Simulation summary

transition-state theory on ωB97M-V//r²SCAN+rVV10 run on otherwise hydrogen-terminated Si(001) 2x1 surface, reaction SiCl3* + H* → SiCl2* + HCl(g) (elimination from an adsorbed fragment; the group's Cl leaves with the other site's H, and its Si atom bonds to that site) at the two atoms of one dimer (Si-SiCl3 and Si-H), lateral cell area of 2.36 nm² (remark: not checked against measurements) finished: decadic logarithm of the kinetic constant for passing over the barrier, k in s⁻¹, at 400 °C = -10.9, decadic logarithm of the kinetic constant for passing over the barrier, k in s⁻¹, at 600 °C = -5.3, decadic logarithm of the kinetic constant for passing over the barrier, k in s⁻¹, at 800 °C = -1.7, decadic logarithm of the kinetic constant for passing over the barrier, k in s⁻¹, at 1000 °C = 0.7
transition-state theory on r²SCAN+rVV10 run on β-Si3N4(0001) with NH2 and NH coverages of 6.0 and 6.0 nm⁻², etch step (*N)2(*NH)Zr(NH2) + HCl(g) → (*N)2(*NH)ZrCl + NH3(g) (HCl replacing NH2; Zr in place of the reacting Si atom; the site also has a dative bond to *NH), 1.50 nm² slab model (remark: this method missed its lab check on barriers; a barrierless path may exist; a higher saddle may lie on the way; the products lie above the transition state; the saddle covers only a later part of the step; the saddle may be that of another motion) finished: log₁₀ k at 25 °C (barrier crossing from the start of the path, k in s⁻¹) = 7.2, log₁₀ k at 250 °C (barrier crossing from the start of the path, k in s⁻¹) = 9.6, log₁₀ k at 600 °C (barrier crossing from the start of the path, k in s⁻¹) = 10.9
transition-state theory on ωB97M-V//r²SCAN+rVV10 with a CCSD(T) cluster correction run on otherwise hydrogen-terminated Ge(001) 2x1 surface, reaction SiH3* → SiH* + H2(g) (elimination from an adsorbed fragment; the group's H leaves with one of its own H atoms) at the two atoms of one dimer (Ge-SiH3 and Ge-H), lateral cell area of 2.56 nm² (remark: not checked against measurements) finished: decadic logarithm of the kinetic constant for passing over the barrier, k in s⁻¹, at 300 °C = -6.4, decadic logarithm of the kinetic constant for passing over the barrier, k in s⁻¹, at 400 °C = -3.5, decadic logarithm of the kinetic constant for passing over the barrier, k in s⁻¹, at 500 °C = -1.3
transition-state theory on HSE06-D3(BJ)//r²SCAN+rVV10 run on α-cristobalite SiO2(101) with 4.9 single silanols per nm², reaction O-HfCl(OH)2* + H2O → O-Hf(OH)3* + HCl (co-reactant's ligand exchange; following O-H* + HfCl4 → O-HfCl3* + HCl and then O-HfCl3* + H2O → O-HfCl2(OH)* + HCl and then O-HfCl2(OH)* + H2O → O-HfCl(OH)2* + HCl; the grafted Hf is bonded to one O and one OH of the surface), 1.63 nm² cell (remark: r2SCAN+rVV10 missed its lab check on barriers; the products lie above the transition state; the saddle may be that of another motion) finished: log k (base 10, s⁻¹) referenced to the adsorbed state, T = 300 °C = 6.3, log k (base 10, s⁻¹) referenced to the adsorbed state, T = 400 °C = 7.3
transition-state theory on HSE06-D3(BJ)//r²SCAN+rVV10 run on otherwise H-covered 4H-SiC(000-1) with bilayer steps, reaction Br* + H* → HBr(g) (recombinative desorption) at an atom of a step's edge and a top atom bonded to it (Si-Br and C-H), 2.62 nm² cell (remark: r2SCAN+rVV10 missed its lab check on barriers; the products lie above the transition state; the saddle may be that of another motion) finished: decadic logarithm of the kinetic constant for passing over the barrier, k in s⁻¹, at 1100 °C = 1.7, decadic logarithm of the kinetic constant for passing over the barrier, k in s⁻¹, at 1350 °C = 3.8, decadic logarithm of the kinetic constant for passing over the barrier, k in s⁻¹, at 1600 °C = 5.3
transition-state theory on HSE06-D3(BJ)//r²SCAN+rVV10 with a CCSD(T) cluster correction run on otherwise Cl-covered Si(001)-2×1 with rebonded SB steps, reaction Br* + H* → HBr(g) (recombinative desorption) at two neighbouring rebonded atoms at a step's foot (Si-Br and Ge-H), 4.73 nm² cell (remark: r2SCAN+rVV10 missed its lab check on barriers; the products lie above the transition state; the saddle may be that of another motion) finished: decadic logarithm of the kinetic constant for passing over the barrier, k in s⁻¹, at 400 °C = -4.3, decadic logarithm of the kinetic constant for passing over the barrier, k in s⁻¹, at 600 °C = -0.1, decadic logarithm of the kinetic constant for passing over the barrier, k in s⁻¹, at 800 °C = 2.6, decadic logarithm of the kinetic constant for passing over the barrier, k in s⁻¹, at 1000 °C = 4.4
transition-state theory on HSE06-D3(BJ)//r²SCAN+rVV10 run on OH-covered a-InGaZnO4 with 6.9 OH sites per nm², reaction O-H* + SiCl4 → O-SiCl3* + HCl (first ligand exchange), lateral cell size 1.16 nm² (remark: r2SCAN+rVV10 missed its lab check on barriers; a higher saddle may lie on the way; one patch of a glass that a learned potential made) finished: decadic logarithm of the unimolecular rate constant (s⁻¹) for reaction of the adsorbed complex at 100 °C = 7.7, decadic logarithm of the unimolecular rate constant (s⁻¹) for reaction of the adsorbed complex at 200 °C = 9.0, decadic logarithm of the unimolecular rate constant (s⁻¹) for reaction of the adsorbed complex at 300 °C = 9.9, decadic logarithm of the unimolecular rate constant (s⁻¹) for reaction of the adsorbed complex at 400 °C = 10.4
transition-state theory on HSE06-D3(BJ)//r²SCAN+rVV10 run on clean AlAs(110) surface, reaction AsH2C(CH3)3(g) → AsHC(CH3)3* + H* (dissociative adsorption; AsHC(CH3)3 goes to the Al atom and H to the As atom) at two bonded surface atoms (bare Al and bare As), lateral cell area of 1.36 nm² (remark: r2SCAN+rVV10 missed its lab check on barriers) finished: log k (base 10, s⁻¹) referenced to the adsorbed state, T = 400 °C = 3.9, log k (base 10, s⁻¹) referenced to the adsorbed state, T = 550 °C = 5.5, log k (base 10, s⁻¹) referenced to the adsorbed state, T = 700 °C = 6.7
transition-state theory on r²SCAN+rVV10 run on hydroxylated alpha-Al2O3 (0001) surface with 15.3 bridging OH groups per square nanometre, reaction O-H* + O-SiH2(NHtBu)* → (O)2SiH2* + tBuNH2 (later ligand exchange; following O-H* + SiH2(NHtBu)2 → O-SiH2(NHtBu)* + tBuNH2; the grafted Si is bonded to one O of the surface), lateral cell area of 1.37 nm² (remark: this method missed its lab check on barriers; a higher saddle may lie on the way) finished: decadic logarithm of the kinetic constant for passing over the barrier, k in s⁻¹, at 100 °C = 2.0, decadic logarithm of the kinetic constant for passing over the barrier, k in s⁻¹, at 200 °C = 4.1, decadic logarithm of the kinetic constant for passing over the barrier, k in s⁻¹, at 300 °C = 5.5, decadic logarithm of the kinetic constant for passing over the barrier, k in s⁻¹, at 400 °C = 6.5
transition-state theory on ωB97M-V//r²SCAN+rVV10 run on bare a-HfO2, ligand transfer O* + COF2 → O-COF* + F*, which hands F to a top Hf atom (originally bonded to 5 O), A = 1.19 nm² per surface cell (remark: not checked against measurements; one patch of a glass that a learned potential made) finished: common logarithm of the elementary-step rate constant in s⁻¹ at 150 °C, referenced to the adsorbed state = 11.7, common logarithm of the elementary-step rate constant in s⁻¹ at 250 °C, referenced to the adsorbed state = 11.8, common logarithm of the elementary-step rate constant in s⁻¹ at 350 °C, referenced to the adsorbed state = 11.9
transition-state theory on ωB97M-V//r²SCAN+rVV10 run on bare bixbyite In2O3(111), ligand transfer O* + Hacac → O-H* + acac*, which hands acac to a top In atom (originally bonded to 5 O), 1.78 nm² cell (remark: not checked against measurements) finished: common logarithm of the elementary-step rate constant in s⁻¹ at 150 °C, referenced to the adsorbed state = 10.3, common logarithm of the elementary-step rate constant in s⁻¹ at 250 °C, referenced to the adsorbed state = 10.8, common logarithm of the elementary-step rate constant in s⁻¹ at 350 °C, referenced to the adsorbed state = 11.2
transition-state theory on rev-vdW-DF2//r²SCAN+rVV10 run on clean Si(001)-2x1, Ge top layer, reaction Bi (adatom) + Ge (top layer) → Bi (top layer) + Ge (adatom) (an adatom's exchange into the top layer), lateral cell area of 2.36 nm² (remark: not checked against measurements) finished: decadic logarithm of the kinetic constant for passing over the barrier, k in s⁻¹, at 400 °C = 7.4, decadic logarithm of the kinetic constant for passing over the barrier, k in s⁻¹, at 600 °C = 8.6, decadic logarithm of the kinetic constant for passing over the barrier, k in s⁻¹, at 800 °C = 9.4, decadic logarithm of the kinetic constant for passing over the barrier, k in s⁻¹, at 1000 °C = 9.9
transition-state theory on ωB97M-V//r²SCAN+rVV10 run on bare (10-10) surface of wurtzite ZnO, reaction MoO2Cl* → MoO2* + Cl* (further dissociation; following MoO2Cl2 → MoO2Cl* + Cl*; the grafted Mo is bonded to two O of the surface), lateral cell area of 1.34 nm² (remark: not checked against measurements) finished: decadic logarithm of the kinetic constant for passing over the barrier, k in s⁻¹, at 100 °C = 6.9, decadic logarithm of the kinetic constant for passing over the barrier, k in s⁻¹, at 200 °C = 8.2, decadic logarithm of the kinetic constant for passing over the barrier, k in s⁻¹, at 300 °C = 9.1, decadic logarithm of the kinetic constant for passing over the barrier, k in s⁻¹, at 400 °C = 9.7
transition-state theory on rev-vdW-DF2//r²SCAN+rVV10 run on clean GaN(0001) with N adatoms, strained by +1.5% in its plane, reaction 2 N (adatoms) → N2(g) (desorption of a group V dimer) at two adatoms in neighbouring hollows (bare N and bare N), not counting the cost of moving one adatom there from the 2×2 pattern, 1.08 nm² cell (remark: not checked against measurements; a spin crossing wasn't calculated; its electronic state is in doubt) finished: decadic logarithm of the kinetic constant for passing over the barrier, k in s⁻¹, at 700 °C = 1.2, decadic logarithm of the kinetic constant for passing over the barrier, k in s⁻¹, at 900 °C = 3.3, decadic logarithm of the kinetic constant for passing over the barrier, k in s⁻¹, at 1100 °C = 4.9
transition-state theory on RPBE//r²SCAN+rVV10 run on clean InP(110) surface, reaction N (adatom) + P (top layer) → N (top layer) + P (adatom) (an adatom's exchange into the top layer), lateral cell area of 1.47 nm² (remark: not checked against measurements; its electronic state is in doubt) finished: log10(k/s⁻¹) from an intermediate at 400 °C = -0.6, log10(k/s⁻¹) from an intermediate at 550 °C = 1.9, log10(k/s⁻¹) from an intermediate at 700 °C = 3.6
transition-state theory on ωB97M-V//r²SCAN+rVV10 run on (100) HfF4 surface, ligand transfer F* + AlCl(CH3)2 → Cl* + AlF(CH3)2, which hands Cl to a top Hf atom (originally bonded to 6 F), A = 1.52 nm² per surface cell (remark: r2SCAN+rVV10 missed its lab check on barriers; a higher saddle may lie on the way; a lower path may exist; the products lie above the transition state) finished: common logarithm of the elementary-step rate constant in s⁻¹ at 150 °C, referenced to the adsorbed state = 9.8, common logarithm of the elementary-step rate constant in s⁻¹ at 250 °C, referenced to the adsorbed state = 10.3, common logarithm of the elementary-step rate constant in s⁻¹ at 350 °C, referenced to the adsorbed state = 10.7